CdInSbSe, (11-20) film, about 9 Å thick (on the ordered crystal's own axes), with Bi for the outermost Sb / mTASK / E<sub>vac</sub> − E<sub>CBM</sub> 2.8 eV
In<sub>7</sub>P<sub>5</sub>As<sub>2</sub> in #1, neutral vacancy on the phosphorus sublattice (V<sub>P</sub>) (site 1 of 5), 28-atom supercell, elemental reference states / PBEsol / defect formation enthalpy ΔH<sub>f</sub> 2.4 eV
Tl<sub>2</sub>InWO<sub>3</sub>F<sub>3</sub> in #146 / PBEsol / V/N 19 Å3/atom
(100)-oriented TaNb<sub>2</sub>Mo<sub>5</sub> surface in #139, film thickness 11.2 Å / r²SCAN+SOC / D(E) averaged from about 0.2 eV below to about 0.2 eV above E<sub>F</sub> 0.707 states/eV per atom
L1₂-ordered Pt<sub>3</sub>Ag, tantalum on the platinum site (Ta<sub>Pt</sub>), 1 out of 24 / r²SCAN+SOC / D(E) averaged from about 0.4 eV below to about 0.4 eV above E<sub>F</sub> 0.744 states/eV per atom
Ca<sub>2</sub>Au<sub>6</sub>Sb in #164 / r2SCAN / enthalpy of formation -0.6 eV per atom
YRuSi in P4/nmm, neutral Y-on-Ru antisite, 24-atom cell, from the pure elements / PBEsol / defect formation enthalpy ΔH<sub>f</sub> 2.8 eV
Nb<sub>6</sub>C<sub>3</sub>N in #146, neutral carbon on the nitrogen site (C<sub>N</sub>), 40-atom supercell, elemental reference states / PBEsol / defect formation enthalpy ΔH<sub>f</sub> 1.5 eV
NpS2 in P4/nmm, (001) surface, 22.4 Å film / r2SCAN / D(E) averaged from about 0.2 eV below to about 0.2 eV above E<sub>F</sub> 0.663 states/eV per atom / near-E<sub>F</sub> spin polarization 72.09 % / largest single-site spin moment (m<sub>max</sub>) 3.594 μB
Ba<sub>6</sub>Ag<sub>5</sub>Ga in #12, neutral vacancy on the silver sublattice (V<sub>Ag</sub>) (site 1 of 3), 24-atom supercell, elemental reference states / r²SCAN+SOC (remark: doubtful: it includes the strain energy of another functional's geometry) / defect formation enthalpy ΔH<sub>f</sub> 0.4 eV
(001)-oriented BaCrO<sub>4</sub> surface in #63, film thickness 15.9 Å / r2SCAN / surface energy γ 0.3 J/m^2
Sc<sub>4</sub>Zn in #139, cadmium on the zinc site (Cd<sub>Zn</sub>), 1 out of 5 / r2SCAN / D(E) averaged from about 0.4 eV below to about 0.4 eV above E<sub>F</sub> 1.376 states/eV per atom
(11-20)-oriented SrPtAl<sub>2</sub> surface in #166, film thickness 10.8 Å / PET-OMat-S (machine-learned potential) / surface energy γ 1.0 J/m^2
Sr2Ag2ZrS5 in C2/m, (010) surface, 7.7 Å film / LDA (remark: doubtful: it includes the strain energy of another functional's geometry) / surface energy γ 0.7 J/m^2
Si3CGe2 in C2221, Sn substituting for C, 1 in 4 / GFN1-xTB (tight binding) / calculated HOMO-LUMO gap 0.000 eV
(110)-oriented ScHfIr<sub>2</sub> surface in #123, film thickness 4.4 Å / PBEsol (remark: doubtful) / D(E) averaged from about 0.2 eV below to about 0.2 eV above E<sub>F</sub> 0.590 states/eV per atom
ordered CrHf<sub>0.5</sub>Zr<sub>0.5</sub>N<sub>2</sub> in #160 / PBEsol+DMFT / largest local d moment surviving at long times in the paramagnet 2.432 μB / largest unscreened (instantaneous) d-shell local moment 2.771 μB
TaWReS<sub>6</sub> in #8, nanosheet, 3 layers thick / vdW-DF2 / cleavage energy E<sub>cl</sub> 0.3 J/m^2
LaYO<sub>2</sub>Te in #107 / PBEsol / electron effective mass 5.10 m0
Ru<sub>2</sub>Al<sub>3</sub> in #139, vanadium on the ruthenium site, 1 out of 10 / r2SCAN / lattice parameter a 3.082 Å / lattice parameter c 14.39 Å / average distance from the impurity site to the 14 nearest atoms 2.809 Å / relative change in mean atomic volume 1.118 %
LaAg<sub>9</sub>Zn<sub>3</sub> in #2 / r2SCAN / lattice parameter a 5.265 Å / lattice parameter b 7.033 Å / lattice parameter c 7.220 Å
(110)-oriented Y<sub>4</sub>AgAl<sub>3</sub> surface in #123, film thickness 12.6 Å / r2SCAN / D(E) averaged from about 0.2 eV below to about 0.2 eV above E<sub>F</sub> 0.642 states/eV per atom
Y<sub>5</sub>Sc<sub>3</sub>Sb<sub>8</sub> in #166, neutral vacancy on the yttrium sublattice (V<sub>Y</sub>) (site 2 of 3), 32-atom supercell, elemental reference states / r²SCAN+SOC (remark: doubtful: it includes the strain energy of another functional's geometry) / defect formation enthalpy ΔH<sub>f</sub> 5.1 eV
(11-20)-oriented BaRhPd<sub>2</sub>Ga<sub>4</sub> surface in #166, film thickness 10.6 Å / r²SCAN+D3(BJ)+SOC (remark: doubtful: it includes the strain energy of another functional's geometry) / surface energy γ 1.2 J/m^2